DFT results

r²SCAN+rVV10 gives molybdenum oxide dibromide (MoOBr2) (C2/m) (+2.4% equibiaxial strain in (100)) an average DOS within approximately ±0.2 eV of the Fermi level of 0.409 states/eV per atom, a strain energy per atom of 20.15 meV per atom and an average in-plane normal stress (+ tensile, − compressive) of 6.008 GPa. DFT (r2SCAN) gives the hafnium titanium phosphide HfTiP (P-62m) (uniaxial strain ∥ [11-20]: -1%) an average DOS within approximately ±0.2 eV of the Fermi level of 0.812 states/eV per atom, a strain energy per atom of 1.208 meV per atom and a σ (uniaxial, tension positive) of -2.473 GPa. DFT (r2SCAN) predicts that Cr3Fe5 intermetallic (Cmmm) (-2% equibiaxial strain in (001)) (remark: doubtful) has an average DOS within approximately ±0.2 eV of the Fermi level of 0.972 states/eV per atom, a spin polarization near EF of -24.35 % and a largest single-site spin moment (m_max) of 2.233 Bohr magnetons. PBEsol+SOC gives Y3GeC (Pm-3m) an average DOS within approximately ±0.2 eV of the Fermi level of 0.441 states/eV per atom. HSE06+D3(BJ) predicts that Zr3STe5 (P3m1) has an average DOS within approximately ±0.2 eV of the Fermi level of 0.154 states/eV per atom. DFT-PBEsol gives VCu intermetallic (P4/mmm) an average DOS within approximately ±0.2 eV of the Fermi level of 1.178 states/eV per atom and an average Fermi velocity of 3.839 10⁵ m/s. DFT-PBEsol predicts that MgPdAu6 (I4/mmm) (-1.6% biaxial strain in the (001) plane) has an average DOS within approximately ±0.2 eV of the Fermi level of 0.292 states/eV per atom and an average in-plane normal stress (+ tensile, − compressive) of -2.277 GPa. DFT (r2SCAN) predicts that LaY2Co4Ga2 (C2/m) (+2.25% uniaxial strain along [001], other dimensions held) has an average DOS within approximately ±0.2 eV of the Fermi level of 0.640 states/eV per atom, a spin polarization near EF of -19.79 % and a largest single-site spin moment (m_max) of 1.550 Bohr magnetons. r²SCAN+rVV10 predicts that Mo3Nb7 intermetallic (C2/m) has an average DOS within approximately ±0.2 eV of the Fermi level of 0.907 states/eV per atom. DFT (r2SCAN) predicts that HfNiGa intermetallic (P-62m) has an average DOS within approximately ±0.2 eV of the Fermi level of 0.281 states/eV per atom. DFT (r2SCAN) gives phi-AgIn2 (I4/mcm) (+1.5% [001] uniaxial strain, lateral dimensions fixed) an average DOS within approximately ±0.2 eV of the Fermi level of 0.378 states/eV per atom. BEEF-vdW predicts that the lanthanum tin nitride La3SnN2 (I4/mmm) (at 2 GPa) has an average DOS within approximately ±0.2 eV of the Fermi level of 0.569 states/eV per atom.